[r²SCAN] a-InZnO (In:Zn = 1:5), O atom (bonded to 1 In and 3 Zn; 3.89 Å from the defect) at interstitial H (charge +1; as a hydroxyl; nearest metals Zn at 2.2 Å, Zn at 2.3 Å, Zn at 2.4 Å, Zn at 2.5 Å and Zn at 2.6 Å) (remark: not checked against measurements; a learned potential made the glass; without the cell's charged background, about 0.2 eV higher per unit of positive charge; with the core hole its sign may differ): O 1s BE shift (initial state only) vs. mean O BE of the defect-free film = 0.27 eV, initial-state O 1s core-level binding energy shift relative to the same atom in the defect-free structure = 0.13 eV
[r²SCAN] amorphous 4:1:1 indium-gallium-zinc oxide, O atom (bonded to 3 In and 1 Ga; 2.98 Å from the defect) at interstitial H (charge -1; as a hydroxyl; nearest metals In at 2.5 Å, In at 2.5 Å, Zn at 2.5 Å, In at 2.8 Å and In at 3.0 Å) (remark: not checked against measurements; a learned potential made the glass; metals trap two of the electrons, and in HSE06 such forms are almost never as stable as charge +1; includes a lasting rearrangement of the glass; without the cell's charged background, about 0.2 eV higher per unit of positive charge; with the core hole its sign may differ): O 1s BE shift (initial state only) vs. mean O BE of the defect-free film = -0.24 eV, initial-state O 1s core-level binding energy shift relative to the same atom in the defect-free structure = 0.10 eV
[r²SCAN] amorphous 2:1:3 indium-gallium-zinc oxide, O atom (of a hydroxyl; neighbours In at 2.16 Å (which has 6 O), In at 2.20 Å (6 O), In at 2.36 Å (6 O); H at 0.975 Å; 0.98 Å from the defect) at interstitial H (charge +1; as a hydroxyl; nearest metals In at 2.5 Å, Zn at 2.6 Å, In at 2.6 Å, Zn at 2.7 Å and Zn at 2.8 Å) (remark: not checked against measurements; a learned potential made the glass; without the cell's charged background, about 0.2 eV higher per unit of positive charge; with the core hole its sign may differ): O 1s BE shift (initial state only) vs. mean O BE of the defect-free film = 0.94 eV, initial-state O 1s core-level binding energy shift relative to the same atom in the defect-free structure = 1.42 eV
[r²SCAN] a-InZnO (In:Zn = 5:1), O atom (bonded to 4 In; 3.48 Å from the defect) at interstitial H (charge +1; as a hydroxyl; nearest metals In at 2.6 Å, In at 2.7 Å, In at 2.7 Å, In at 2.8 Å and In at 2.8 Å) (remark: not checked against measurements; a learned potential made the glass; without the cell's charged background, about 0.2 eV higher per unit of positive charge; with the core hole its sign may differ): O 1s BE shift (initial state only) vs. mean O BE of the defect-free film = 0.14 eV, initial-state O 1s core-level binding energy shift relative to the same atom in the defect-free structure = 0.15 eV
[r²SCAN] amorphous 3:2:1 indium-gallium-zinc oxide, O atom (neighbours Ga at 1.86 Å (which has 4 O), In at 2.16 Å (5 O), In at 2.46 Å (6 O); 2.06 Å from the defect) at an O vacancy (charge +2; the missing O was bonded to 2 In and 1 Ga; nearest metals Ga at 2.1 Å, In at 2.4 Å, In at 2.4 Å, In at 3.5 Å and Ga at 3.7 Å) (remark: not checked against measurements; a learned potential made the glass; without the cell's charged background, about 0.2 eV higher per unit of positive charge; with the core hole its sign may differ): O 1s BE shift (initial state only) vs. mean O BE of the defect-free film = 0.30 eV, initial-state O 1s core-level binding energy shift relative to the same atom in the defect-free structure = 0.93 eV
[r²SCAN] amorphous 3:1:1 indium-gallium-zinc oxide, O atom (bonded to 1 In and 2 Ga; 3.28 Å from the defect) at an O vacancy holding one H (charge -1; as H on metal; the missing O was bonded to 2 In, 1 Ga and 1 Zn; nearest metals Zn at 2.0 Å, Ga at 2.1 Å, In at 2.3 Å, In at 2.5 Å and In at 3.2 Å) (remark: not checked against measurements; a learned potential made the glass; it may ionize in a larger cell; metals trap two of the electrons, and in HSE06 such forms are almost never as stable as charge +1; without the cell's charged background, about 0.2 eV higher per unit of positive charge; with the core hole its sign may differ): O 1s BE shift (initial state only) vs. mean O BE of the defect-free film = 0.39 eV, initial-state O 1s core-level binding energy shift relative to the same atom in the defect-free structure = 0.36 eV
[r²SCAN] a-GaZnO (Ga:Zn = 1:5), O atom (bonded to 1 Ga and 3 Zn; 2.77 Å from the defect) at an O vacancy (charge 0; the missing O was bonded to 5 Zn; nearest metals Zn at 1.9 Å, Zn at 2.0 Å, Zn at 2.1 Å, Zn at 2.4 Å and Zn at 2.6 Å) (remark: not checked against measurements; a learned potential made the glass; with the core hole its sign may differ): O 1s BE shift (initial state only) vs. mean O BE of the defect-free film = 0.52 eV, initial-state O 1s core-level binding energy shift relative to the same atom in the defect-free structure = 0.11 eV
[r²SCAN] a-InZnO (In:Zn = 1:1), O atom (bonded to 2 In and 2 Zn; 3.49 Å from the defect) at an O vacancy (charge 0; the missing O was bonded to 1 In and 3 Zn; nearest metals In at 1.5 Å, Zn at 1.9 Å, Zn at 2.2 Å, Zn at 2.9 Å and Zn at 3.3 Å) (remark: not checked against measurements; a learned potential made the glass; with the core hole its sign may differ): O 1s BE shift (initial state only) vs. mean O BE of the defect-free film = 0.50 eV, initial-state O 1s core-level binding energy shift relative to the same atom in the defect-free structure = 0.08 eV
[r²SCAN] a-GaZnO (Ga:Zn = 2:1), O atom (neighbours Ga at 1.82 Å (which has 5 O), Ga at 1.82 Å (4 O), Zn at 1.98 Å (4 O); 2.67 Å from the defect) at interstitial H (charge -1; as H on metal; nearest metals Ga at 1.5 Å, Zn at 2.4 Å, Ga at 2.5 Å, Ga at 2.9 Å and Ga at 3.3 Å) (remark: not checked against measurements; a learned potential made the glass; usually not the lowest form at this charge; without the cell's charged background, about 0.2 eV higher per unit of positive charge; with the core hole its sign may differ): O 1s BE shift (initial state only) vs. mean O BE of the defect-free film = -0.30 eV, initial-state O 1s core-level binding energy shift relative to the same atom in the defect-free structure = -0.66 eV
[r²SCAN] amorphous 5:1:3 indium-gallium-zinc oxide, O atom (bonded to 1 In, 1 Ga and 2 Zn; 3.06 Å from the defect) at an O vacancy holding one H (charge -1; as H on metal; the missing O was bonded to 2 In and 2 Zn; nearest metals In at 1.6 Å, In at 2.0 Å, Zn at 2.1 Å, Zn at 3.2 Å and Zn at 3.5 Å) (remark: not checked against measurements; a learned potential made the glass; metals trap two of the electrons, and in HSE06 such forms are almost never as stable as charge +1; without the cell's charged background, about 0.2 eV higher per unit of positive charge; with the core hole its sign may differ): O 1s BE shift (initial state only) vs. mean O BE of the defect-free film = 0.16 eV, initial-state O 1s core-level binding energy shift relative to the same atom in the defect-free structure = 0.37 eV
[r²SCAN] a-InGaO (In:Ga = 2:1), O atom (bonded to 3 In and 1 Ga; 3.94 Å from the defect) at an O vacancy holding one H (charge -1; as H on metal; the missing O was bonded to 2 In and 1 Ga; nearest metals Ga at 1.6 Å, In at 1.9 Å, In at 2.4 Å, In at 3.1 Å and Ga at 3.1 Å) (remark: not checked against measurements; a learned potential made the glass; metals trap two of the electrons, and in HSE06 such forms are almost never as stable as charge +1; without the cell's charged background, about 0.2 eV higher per unit of positive charge; with the core hole its sign may differ): O 1s BE shift (initial state only) vs. mean O BE of the defect-free film = -0.02 eV, initial-state O 1s core-level binding energy shift relative to the same atom in the defect-free structure = 0.01 eV
[r²SCAN] amorphous In-Zn oxide (In:Zn = 1:3), O atom (bonded to 4 Zn; 4.00 Å from the defect) at two interstitial H from a split H2 (charge 0; as one H on metal and a hydroxyl; the metals nearest to either H are Zn at 1.6 Å, Zn at 2.3 Å, Zn at 2.4 Å, Zn at 2.4 Å and Zn at 2.6 Å) (remark: not checked against measurements; a learned potential made the glass; with the core hole its sign may differ): O 1s BE shift (initial state only) vs. mean O BE of the defect-free film = -0.14 eV, initial-state O 1s core-level binding energy shift relative to the same atom in the defect-free structure = 0.13 eV
[r²SCAN] low-density amorphous InGaZnO4 (5.24 g/cm³), O atom (of a hydroxyl; neighbours Ga at 1.94 Å (which has 5 O), In at 2.31 Å (6 O); H at 0.968 Å; 0.97 Å from the defect) at interstitial H (charge +1; as a hydroxyl; nearest metals Ga at 2.4 Å, Ga at 2.6 Å, In at 2.8 Å, In at 3.1 Å and Zn at 3.3 Å) (remark: not checked against measurements; a learned potential made the glass; includes a lasting rearrangement of the glass; without the cell's charged background, about 0.2 eV higher per unit of positive charge; with the core hole its sign may differ): O 1s BE shift (initial state only) vs. mean O BE of the defect-free film = 0.58 eV, initial-state O 1s core-level binding energy shift relative to the same atom in the defect-free structure = 0.71 eV
[r²SCAN] amorphous In2O3, O atom (bonded to 4 In; to 3 In without the defect; 2.48 Å from the defect) at interstitial H (charge -1; as H on metal; nearest metals In at 1.8 Å, In at 2.0 Å, In at 2.9 Å, In at 3.1 Å and In at 3.1 Å) (remark: not checked against measurements; a learned potential made the glass; usually not the lowest form at this charge; includes a lasting rearrangement of the glass; without the cell's charged background, about 0.2 eV higher per unit of positive charge; with the core hole its sign may differ): O 1s BE shift (initial state only) vs. mean O BE of the defect-free film = -0.03 eV, initial-state O 1s core-level binding energy shift relative to the same atom in the defect-free structure = 0.03 eV
[r²SCAN] amorphous 1:3:2 indium-gallium-zinc oxide, O atom (bonded to 2 In and 1 Ga; 2.73 Å from the defect) at an O vacancy (charge 0; the missing O was bonded to 2 In and 1 Ga; nearest metals In at 1.3 Å, In at 1.8 Å, Ga at 2.9 Å, Zn at 3.3 Å and Zn at 3.5 Å) (remark: not checked against measurements; a learned potential made the glass; with the core hole its sign may differ): O 1s BE shift (initial state only) vs. mean O BE of the defect-free film = -0.17 eV, initial-state O 1s core-level binding energy shift relative to the same atom in the defect-free structure = 0.41 eV
[r²SCAN] amorphous 2:3:1 indium-gallium-zinc oxide, O atom (bonded to 1 In, 1 Ga and 1 Zn; to 1 In, 2 Ga and 1 Zn without the defect; 3.37 Å from the defect) at an O vacancy holding one H (charge +1; as H on metal; the missing O was bonded to 2 In and 2 Ga; nearest metals Ga at 1.9 Å, Ga at 2.2 Å, In at 2.4 Å, In at 2.4 Å and Zn at 3.5 Å) (remark: not checked against measurements; a learned potential made the glass; without the cell's charged background, about 0.2 eV higher per unit of positive charge; with the core hole its sign may differ): O 1s BE shift (initial state only) vs. mean O BE of the defect-free film = 0.48 eV, initial-state O 1s core-level binding energy shift relative to the same atom in the defect-free structure = 0.21 eV